Computed values

Task: estimate the r²SCAN+rVV10 result for a (11-20)-oriented surface of Sr-Ag-Zn compound SrAg2Zn in R3m, No. 160 (slab thickness = 4.5 Å).
Answer: work function 3.49 eV

Task: estimate the HSE03 result for a film, in (001) orientation, of Ag-Cu compound Ag4Cu5 (roughly 12 Å in thickness, a {531} face of the cubic parent, outermost silver substituted with platinum).
Answer: work function 4.78 eV

Q: What does HSE12 give for the (10-10) surface of RhCu5 in R32 (7.6 Å film)?
A: The work function is 4.39 eV.

Task: estimate the BEEF-vdW result for the (001) surface of Ti5MnPt6 in Immm (17.6 Å film) (remark: doubtful).
Answer: work function 4.52 eV

Task: estimate the r²SCAN+SOC result for the (100) surface of HfPd5Cu2 in I4/mmm (10.0 Å film).
Answer: work function 4.52 eV

Q: What does r2SCAN meta-GGA give for a (100)-oriented surface of lanthanum titanium aluminum germanide (LaTiAlGe2) in I-4m2, No. 119 (slab thickness = 8.1 Å)?
A: The work function is 3.83 eV.

Q: What does r²SCAN+rVV10 give for a two-dimensional crystal of iron palladium oxide (FePd2O6) in P-31m, No. 162 (3-layer-thick film)?
A: The work function is 7.22 eV.

Task: estimate the r²SCAN+rVV10 result for a (001)-oriented surface of hafnium nickel phosphide (HfNi4P2) in P4_2/mnm, No. 136 (slab thickness = 3.5 Å).
Answer: work function 4.67 eV

Q: What does HSE06 hybrid DFT give for the (10-10) surface of CrFe3Sb4 in P-3m1 (3.4 Å film)?
A: The work function is 4.47 eV.

Q: What does PBEsol+SOC give for a film, in (001) orientation, of Hf-Nb-Mo compound HfNb6Mo2 (approximately 9 Å thick, indexed in the ordered unit cell, with V on the outermost Nb sites)?
A: The work function is 3.81 eV.

Q: What does MS-PBEl give for the (110) surface of CoPt3 in P4/mmm (7.7 Å film)?
A: The work function is 5.25 eV.

Task: estimate the r²SCAN+SOC result for the (001) surface of Ba2Sr3Ca4 in C2/m (8.6 Å film).
Answer: work function 2.58 eV

Q: What does HSE06 hybrid DFT give for a film, in (110) orientation, of Mg-Rh-Cu compound Mg3RhCu2 (~9 Å thick)?
A: The work function is 3.91 eV.

Q: What does r2SCAN meta-GGA give for the (10-10) surface of Ag5Cu4 in P31m (8.3 Å film)?
A: The work function is 4.17 eV.

Q: What does r²SCAN+SOC give for the (0001) surface of Pd2Ag7 in P-31m (13.9 Å film)?
A: The work function is 4.36 eV.

Q: What does GGA-PBEsol give for Ti3SiC(001) surface in Pnma, No. 62 (slab thickness = 5.9 Å)?
A: The work function is 4.06 eV.